First-principles data

Q: What does DFT (r2SCAN) give for Hf4O15Pb5Zr (R-3, no. 148)?
A: The volume per atom is 17.4 Å^3/atom.

Task: estimate the RPBE result for the (110) surface of ScHfCN (P4/nmm) (slab: large).
Answer: DFT-RPBE adsorption energy E_ads of H -0.52 eV

Task: estimate the DFT (r2SCAN) result for a (0001) slab of Mg15Si (P-6m2, no. 187) (remark: on the Mg3Si side of (0001), next to Mg and Si).
Answer: r2SCAN H2(g) dissociative chemisorption barrier 0.66 eV, r2SCAN energy of H2 fragments coadsorbed on neighboring sites -0.13 eV and r2SCAN transition-state energy for H2 dissociation 0.66 eV

Q: What does r²SCAN+rVV10 give for Li3SiTe3 (P-31m, no. 162)?
A: The volume per atom is 27.6 Å^3/atom.

Task: estimate the DFT (r2SCAN) result for O14P2Ti3W (P1, no. 1).
Answer: EST (electron) 0.34 eV and depth of the electron polaron state below the conduction band minimum 1.12 eV

Task: estimate the DFT (r2SCAN) result for TiRu2Al2 (I4/mmm).
Answer: D_calc 7.21 g/cm³, energy relative to the most stable decomposition products -28 meV per atom, E_coh 5.72 eV/atom and density of states at the Fermi energy 0.01 per eV per atom

Q: What does vdW-DF3-opt2 give for CsCu2Sb (P4/nmm, no. 129)?
A: The heat of formation is -0.14 eV/atom.

Task: estimate the DFT (r2SCAN) result for Na3TaO4 (P4122).
Answer: heat of formation -2.52 eV/atom